First-principles data

initially unpassivated ruthenium (0001) surface with oxygen adsorbed to an areal density of 23.8 atoms/nm², A = 0.76 nm² per surface cell | r2SCAN+rVV10 (remark: a rebuilt layer, which a real surface needn't reach; from a provisional projection; r2SCAN+rVV10's magnetism here may be an artefact) | mean ICOHP per O–Ru bond for added O coordinated to 3 Ru and lying more than 0.6 Å below at least one of them -3.75 eV | mean ICOBI bond order of O–Ru bonds for an added O atom bound to 3 Ru with at least one of them over 0.6 Å higher than itself 0.47